Calculated properties

When the (010) surface plane of Ag₂ClBr [#42] (thickness t = 17.7 Å) is calculated with DFT-HSE06, the valence band maximum below the vacuum level is 6.98 eV.

When the (11-20) surface plane of HgK₄P₂ [#166] (thickness t = 5.6 Å) is calculated with DFT-r2SCAN, the valence band maximum below the vacuum level is 2.08 eV.

We ran DFT-r2SCAN on the (010) surface plane of Mg₃SSe₂ [#9] (thickness t = 12.4 Å) and found that its valence band maximum below the vacuum level is 6.40 eV.

When a two-dimensional crystal of Ti₂ZrHfSe₈ is calculated with rev-vdW-DF2, the valence band maximum below the vacuum level is 5.49 eV.

We ran DFT-r2SCAN on the (100) surface plane of PtNaCsAs₂ [#63] (thickness t = 13.6 Å) and found that its valence band maximum below the vacuum level is 2.63 eV.

When the (11-20) surface plane of Ga₃BN₂P₂ [#156] (thickness t = 8.3 Å) is calculated with DFT-PBEsol, the valence band maximum below the vacuum level is 5.01 eV.

When a two-dimensional crystal of Sc₂CF₂ [#164] (layer count 1) is calculated with DFT (LDA), the valence band maximum below the vacuum level is 5.39 eV.

We ran HISS on the (100) surface plane of TlAsSe₃ [#4] (thickness t = 14.3 Å) and found that its valence band maximum below the vacuum level is 5.23 eV.

We ran HISS on the (100) surface of NaAg2Cl3 [I4/mmm] (3.9 Å film) and found that its valence band maximum below the vacuum level is 7.36 eV.

We ran DFT-HSE06 on the (100) surface plane of beta-CrRbCl₃ [#12] (thickness t = 12.0 Å) (remark: not the ground state) and found that its valence band maximum below the vacuum level is 5.09 eV.

When the (100) surface plane of AuFrI₂Cl [#139] (thickness t = 16.2 Å) is calculated with DFT-PBEsol, the valence band maximum below the vacuum level is 5.83 eV.

When the (010) surface plane of BiYO₄ [#15] (thickness t = 5.5 Å) is calculated with vdW-DF3-opt2, the valence band maximum below the vacuum level is 7.17 eV.

When the (110) surface plane of calcium hexafluorotitanate (CaTiF₆) [#225] (thickness t = 11.6 Å) is calculated with DFT-HSE06, the valence band maximum below the vacuum level is 10.33 eV.

We ran DFT-PBEsol on a neutral S vacancy (3-fold site) in a sheet of Sb2S3 (30-atom cell) and found that its valence band maximum below the vacuum level is 5.08 eV.

We ran r2SCAN+D3(BJ) on the (001) surface of Sr4CaO5 [I4/m] (5.1 Å film) and found that its valence band maximum below the vacuum level is 3.59 eV.

We ran HSEsol on the (110) surface plane of CdCu₂SiS₂Te₂ [#42] (thickness t = 8.6 Å) and found that its valence band maximum below the vacuum level is 5.89 eV.

We ran HSE12 on the (100) surface plane of Zn₄CdSSe₄ [#119] (thickness t = 6.0 Å) and found that its valence band maximum below the vacuum level is 6.26 eV.

We ran DFT-PBEsol on a film with its surfaces parallel to the (001) planes of GaNiO₃ (film thickness ca. 9 Å, {0001} surface in the underlying hexagonal setting, Al substitution at the outermost Ga positions) and found that its valence band maximum below the vacuum level is 5.89 eV.

When the (010) surface plane of Ti₂GeO₆ [#15] (thickness t = 12.3 Å) is calculated with DFT (LDA), the valence band maximum below the vacuum level is 6.64 eV.

We ran HISS on the (100) surface of orthorhombic LaYO3 [Pnma] (6.0 Å film) and found that its valence band maximum below the vacuum level is 6.54 eV.

When the (11-20) surface plane of Zn₂CdMgTe₄ [#160] (thickness t = 8.8 Å) is calculated with r2SCAN+D3(BJ)-ATM, the valence band maximum below the vacuum level is 5.65 eV.

We ran DFT-r2SCAN on the (010) surface plane of Pb₅S₂SeTe₂ [#44] (thickness t = 12.4 Å) and found that its valence band maximum below the vacuum level is 4.65 eV.

When a two-dimensional crystal of MgSb₂F₈ [#12] (layer count 1) is calculated with rVV10, the valence band maximum below the vacuum level is 7.08 eV.

When the (010) surface of RbInP [C2/m] (8.3 Å film) is calculated with DFT-r2SCAN, the valence band maximum below the vacuum level is 2.72 eV.

When the (100) surface plane of CdSr₂Sb₂ [#36] (thickness t = 9.5 Å) is calculated with TASK, the valence band maximum below the vacuum level is 3.68 eV.

When the (010) surface of SnSi6C [Cm] (3.6 Å film) is calculated with DFT-HSE06, the valence band maximum below the vacuum level is 5.06 eV.

When a film with its surfaces parallel to the (100) planes of MnNaRb₂F₆ (≈12-Å-thick layer) is calculated with DFT-HSE06, the valence band maximum below the vacuum level is 7.13 eV.

When the (100) surface plane of MgBaS₂ [#62] (thickness t = 10.7 Å) is calculated with EV93, the valence band maximum below the vacuum level is 4.84 eV.

When the (11-20) surface of K5AuP2 [R-3m] (8.3 Å film) is calculated with HISS+SOC, the valence band maximum below the vacuum level is 2.62 eV.

We ran r2SCAN+D4 on a sheet of Sb2Se3 and found that its valence band maximum below the vacuum level is 5.28 eV.

When a two-dimensional crystal of AlInSe₃ is calculated with DFT-HSE06 (remark: doubtful), the valence band maximum below the vacuum level is 6.82 eV.

When the (110) surface plane of PbCa₃H₂ [#63] (thickness t = 20.8 Å) is calculated with BEEF-vdW, the valence band maximum below the vacuum level is 3.15 eV.